Calculated properties

I4/mmm Rb₂CaH₄(001)/Fm-3m SrSe(100) stack by r2SCAN+rVV10 with HSE06 band edges -> E_v(film) - E_v(substrate) -1.14 eV, E_c(film) - E_c(substrate) 0.351 eV
P-4m2 Si3Ge(110) [diamond structure (100)] on P4/nmm TmOI(001) by r2SCAN+rVV10 with HSE06 band edges (remark: 4f levels left out) -> E_v(film) - E_v(substrate) 1.59 eV, E_c(film) - E_c(substrate) -1.60 eV
I4/mmm Ba₂SnO₄(001)/Fddd SrN₆(011) stack by r2SCAN+rVV10 with HSE06 band edges -> E_v(film) - E_v(substrate) 1.59 eV, E_c(film) - E_c(substrate) 1.10 eV
I-42d CuBSe₂(101)/F-43m AlP(110) stack by r2SCAN+rVV10 with HSE06 band edges -> E_v(film) - E_v(substrate) 0.943 eV, E_c(film) - E_c(substrate) 1.02 eV
P4₂/nmc Zn₃P₂(001)/F-43m InP(100) stack by r2SCAN+rVV10 with HSE06 band edges -> E_v(film) - E_v(substrate) 0.469 eV, E_c(film) - E_c(substrate) 0.258 eV
R-3m CuGaO₂(11-20)/Pbam Ca₂SnO₄(010) stack by r2SCAN+rVV10 with HSE06 band edges -> E_v(film) - E_v(substrate) 2.44 eV, E_c(film) - E_c(substrate) 0.410 eV
Fm-3m PbSe(100)/I4/mmm Ba₂HfS₄(001) stack by r2SCAN+rVV10 with HSE06 band edges -> E_v(film) - E_v(substrate) 1.23 eV, E_c(film) - E_c(substrate) -0.0815 eV
P4/nmm LaOCl(001)/P6₃/mmc MoSe₂(0001) stack, lattice match 2 by r2SCAN+rVV10 with HSE06 band edges -> E_v(film) - E_v(substrate) -2.57 eV, E_c(film) - E_c(substrate) 1.63 eV
Fm-3m SnTe(100)/Fd-3m Si(111) stack, lattice match 2 by r2SCAN+rVV10 with HSE06 band edges -> E_v(film) - E_v(substrate) 0.546 eV, E_c(film) - E_c(substrate) -0.315 eV; vs measured: the interface of Si with SnTe: valence band offset = 0.1 eV (SnTe's edge is the higher, film, 80 to 180 K, thin Te layer at interface, p-type Si (100) substrate, I-V activation energy)
F-43m ScPtSb(110) on I4/mmm Sr2ZnN2(001) by r2SCAN+rVV10 with HSE06 band edges -> E_v(film) - E_v(substrate) 0.759 eV, E_c(film) - E_c(substrate) -0.0847 eV
R-3 NaBiO₃(0001)/Fd-3m Ge(100) stack by r2SCAN+rVV10 with HSE06 band edges -> E_v(film) - E_v(substrate) -3.34 eV, E_c(film) - E_c(substrate) -1.37 eV
Cccm SrGa₂Te₄(110)/P-3m1 MgBr₂(0001) stack, lattice match 2 by r2SCAN+rVV10 with HSE06 band edges -> E_v(film) - E_v(substrate) 2.07 eV, E_c(film) - E_c(substrate) -2.54 eV
Pnma CaTiO₃(010)/Cmc2₁ SrBi₂Ta₂O₉(100) stack by r2SCAN+rVV10 with HSE06 band edges -> E_v(film) - E_v(substrate) -0.138 eV, E_c(film) - E_c(substrate) 0.0532 eV
P6₃/mmc MoSe₂(0001)/Pm-3m CsCl(100) stack, lattice match 3 by r2SCAN+rVV10 with HSE06 band edges -> E_v(film) - E_v(substrate) -0.394 eV, E_c(film) - E_c(substrate) -5.58 eV
I-42d CuInSe₂(110)/F-43m InP(110) stack by r2SCAN+rVV10 with HSE06 band edges -> E_v(film) - E_v(substrate) 0.226 eV, E_c(film) - E_c(substrate) -0.415 eV
P6₃mc AlN(10-10)/P2/c ScTaO₄(010) stack by r2SCAN+rVV10 with HSE06 band edges -> E_v(film) - E_v(substrate) 1.74 eV, E_c(film) - E_c(substrate) 1.59 eV
Pnma YCuS2(001) on P-3m1 Nd2O2Se(0001), fit 2 by r2SCAN+rVV10 with HSE06 band edges (remark: 4f levels left out) -> E_v(film) - E_v(substrate) -1.13 eV, E_c(film) - E_c(substrate) -1.47 eV
Fm-3m KCl(110)/P4₂/nmc ZrO₂(100) stack by r2SCAN+rVV10 with HSE06 band edges -> E_v(film) - E_v(substrate) -0.849 eV, E_c(film) - E_c(substrate) 0.0530 eV
Pa-3 RuTe2(100) on Fm-3m CaSe(100) by r2SCAN+rVV10 with HSE06 band edges -> E_v(film) - E_v(substrate) -0.286 eV, E_c(film) - E_c(substrate) -2.43 eV
P-421m BaSe3(001) on R-3m NaHF2(01-12) by r2SCAN+rVV10 with HSE06 band edges -> E_v(film) - E_v(substrate) 3.45 eV, E_c(film) - E_c(substrate) -4.10 eV
P4₂/nmc ZrO₂(100)/Ia-3 In₂O₃(110) stack by r2SCAN+rVV10 with HSE06 band edges -> E_v(film) - E_v(substrate) -0.0773 eV, E_c(film) - E_c(substrate) 3.01 eV
Fm-3m KI(110)/P6₃/mmc MoSe₂(0001) stack by r2SCAN+rVV10 with HSE06 band edges -> E_v(film) - E_v(substrate) -0.729 eV, E_c(film) - E_c(substrate) 2.58 eV
P2₁/c HfO₂(11-1)/P2₁/c La₂SiO₅(010) stack by r2SCAN+rVV10 with HSE06 band edges -> E_v(film) - E_v(substrate) 0.181 eV, E_c(film) - E_c(substrate) -0.396 eV
F-43m YNiSb(110)/Fm-3m NaI(110) stack, lattice match 2 by r2SCAN+rVV10 with HSE06 band edges -> E_v(film) - E_v(substrate) 3.26 eV, E_c(film) - E_c(substrate) -0.808 eV